* rhombohedral Bi2Te3, magnesium at an interstitial site, μi = μi(pure element) for every species: rev-vdW-DF2 with HSE06 band edges (remark: a lower state may be missing; not checked against measurements) defect formation energy with EF halfway between the VBM and CBM -0.94 eV, most stable charge state with the Fermi level at midgap 2 e